First-principles data

| Formula | System | Theory | Remark | ⁷¹Ga QCC (C_Q) [MHz] | Electric field gradient asymmetry parameter |
|---|---|---|---|---|---|
| a-InGaZnO₄ obtained at a quenching rate of 270 K ps⁻¹ | Ga atom (neighbours O at 1.83, 1.84, 1.85 and 1.87 Å; nearest metal Zn at 3.01 Å; 2.47 Å from the defect) at interstitial H (charge +1; as a hydroxyl; nearest metals Ga at 2.5 Å, In at 2.7 Å, Zn at 3.0 Å, In at 3.2 Å and Ga at 3.6 Å) | LAK on r2SCAN geometries | such values missed their lab check; a learned potential made the glass | -12.0 | 0.44 |